Computed values

InGaZnO4 (amorphous, low density, 5.24 g/cm³), O atom (bonded to 1 In and 2 Ga; 3.09 Å from the defect) at interstitial H (charge +1; as a hydroxyl; nearest metals In at 2.6 Å, Zn at 2.7 Å, Zn at 2.7 Å, Zn at 2.7 Å and Ga at 3.3 Å) by r²SCAN (remark: not checked against measurements; a learned potential made the glass; without the cell's charged background, about 0.2 eV higher per unit of positive charge; with the core hole its sign may differ) => O 1s binding energy shift without final-state effects, relative to the O average in the defect-free film 0.47 eV, defect-induced initial-state shift in the O 1s binding energy of the same atom 0.23 eV
Ga2O3 in the amorphous state, O atom (bonded to 3 Ga; 3.88 Å from the defect) at interstitial H (charge -1; as a hydroxyl; nearest metals Ga at 2.5 Å, Ga at 2.5 Å, Ga at 2.8 Å, Ga at 3.0 Å and Ga at 3.0 Å) by r²SCAN (remark: not checked against measurements; a learned potential made the glass; metals trap two of the electrons, and in HSE06 such forms are almost never as stable as charge +1; includes a lasting rearrangement of the glass; without the cell's charged background, about 0.2 eV higher per unit of positive charge; with the core hole its sign may differ) => O 1s binding energy shift without final-state effects, relative to the O average in the defect-free film 0.51 eV, defect-induced initial-state shift in the O 1s binding energy of the same atom 0.08 eV
In2O3 in the amorphous state, O atom (bonded to 4 In; 2.93 Å from the defect) at interstitial H (charge -1; as H on metal; nearest metals In at 2.0 Å, In at 2.0 Å, In at 2.6 Å, In at 2.8 Å and In at 3.4 Å) by r²SCAN (remark: not checked against measurements; a learned potential made the glass; usually not the lowest form at this charge; without the cell's charged background, about 0.2 eV higher per unit of positive charge; with the core hole its sign may differ) => O 1s binding energy shift without final-state effects, relative to the O average in the defect-free film -0.18 eV, defect-induced initial-state shift in the O 1s binding energy of the same atom 0.03 eV
amorphous multicomponent oxide with In, Ga and Zn cations in a mole ratio of 4:2:3, O atom (bonded to 3 In and 1 Zn; 3.31 Å from the defect) at an O vacancy (charge 0; the missing O was bonded to 4 In; nearest metals In at 2.2 Å, In at 2.2 Å, In at 2.4 Å, In at 2.4 Å and In at 3.1 Å) by r²SCAN (remark: not checked against measurements; a learned potential made the glass; with the core hole its sign may differ) => O 1s binding energy shift without final-state effects, relative to the O average in the defect-free film 0.34 eV, defect-induced initial-state shift in the O 1s binding energy of the same atom 0.19 eV
a-Ga-Zn-O (cation ratio Ga:Zn = 1:5), O atom (bonded to 1 Ga and 3 Zn; to 1 Ga and 2 Zn without the defect; 3.67 Å from the defect) at an O vacancy (charge +2; the missing O was bonded to 4 Zn; nearest metals Zn at 2.4 Å, Zn at 2.5 Å, Zn at 2.5 Å, Zn at 2.7 Å and Zn at 3.6 Å) by r²SCAN (remark: not checked against measurements; a learned potential made the glass; without the cell's charged background, about 0.2 eV higher per unit of positive charge; with the core hole its sign may differ) => O 1s binding energy shift without final-state effects, relative to the O average in the defect-free film 0.59 eV, defect-induced initial-state shift in the O 1s binding energy of the same atom 0.79 eV
amorphous multicomponent oxide with In, Ga and Zn cations in a mole ratio of 4:1:1, O atom (bonded to 3 In and 1 Zn; 2.64 Å from the defect) at interstitial H (charge -1; as a hydroxyl; nearest metals Zn at 2.3 Å, In at 2.5 Å, In at 2.6 Å, In at 2.6 Å and In at 2.8 Å) by r²SCAN (remark: not checked against measurements; a learned potential made the glass; it may ionize in a larger cell; metals trap two of the electrons, and in HSE06 such forms are almost never as stable as charge +1; without the cell's charged background, about 0.2 eV higher per unit of positive charge; with the core hole its sign may differ) => O 1s binding energy shift without final-state effects, relative to the O average in the defect-free film 0.01 eV, defect-induced initial-state shift in the O 1s binding energy of the same atom -0.17 eV